We ran one-shot HSE06 on r2SCAN+rVV10 orbitals and geometries on a free-standing (110) film of 4 cation layers cut from polar orthorhombic (Pca21) HfO2 (polar axis c, bare) (remark: not checked against measurements; the k-mesh can miss a band edge) and found that its electron affinity from the bulk CBM, averaged over both surfaces is 0.73 eV.
When one impact of a neutral 5 eV Ar atom on (0001) facet of a graphite crystal (incident at 45° from the normal, on a line that passes 1.26 Å from C at the top and 0.43 Å from C at the top, slab at 0 K, depths below the host's highest atom, negative above it) is calculated with r2SCAN molecular dynamics (remark: the total energy wasn't well conserved; one trajectory, not a mean), the potential energy gain after 98.8 fs is 1.32 eV, the potential energy gain after 117 fs is 1.29 eV, the potential energy gain after 135.2 fs is 1.38 eV, the potential energy gain after 153.3 fs is 0.92 eV and the potential energy gain after 194.9 fs is 0.47 eV.
When a Zn atom (neighbours O at 1.92, 2.00, 2.05 and 2.05 Å; H at 1.90 Å; nearest metal Ga at 3.00 Å; 1.9 Å from the defect) at interstitial H (charge 0; as H on metal; nearest metals Zn at 1.9 Å, In at 2.1 Å, In at 2.4 Å, Zn at 2.8 Å and In at 3.3 Å) in amorphous InGaZnO_x (In/Ga/Zn molar ratio 3/1/2) is calculated with LAK on r2SCAN geometries (remark: a learned potential made the glass; the structure isn't a minimum in HSE06; the isotropic part lacks core polarization; this form is never the stable one in HSE06), the A_iso(⁶⁷Zn) is -26.9 MHz, the ⁶⁷Zn hyperfine coupling Axx (smallest-magnitude principal value) is -15.4 MHz, the principal ⁶⁷Zn hyperfine coupling constant of intermediate magnitude is -27.6 MHz and the principal value of A(⁶⁷Zn) with the largest magnitude is -37.7 MHz.
We ran unimolecular rate theory on r2SCAN-D4//PBE0-D3(BJ) on gaseous RhI3 (10 Pa in 100 Pa of N2) (remark: the same calculation in ωB97M-V missed its lab check on main-group rates; the fastest channel needs a change of spin, so may be far slower; a ground state's spin is unsure) and found that its log10 of the upper-bound overall first-order rate of one-step unimolecular decomposition in s⁻¹ at 100 °C is -11.5, its log10 of the upper-bound overall first-order rate of one-step unimolecular decomposition in s⁻¹ at 200 °C is -6.7, its log10 of the upper-bound overall first-order rate of one-step unimolecular decomposition in s⁻¹ at 300 °C is -3.7, its log10 of the upper-bound overall first-order rate of one-step unimolecular decomposition in s⁻¹ at 400 °C is -1.6 and its lower bound on decomposition temperature T_dec, defined by a total one-step unimolecular rate of 0.01 s⁻¹ is 380 °C.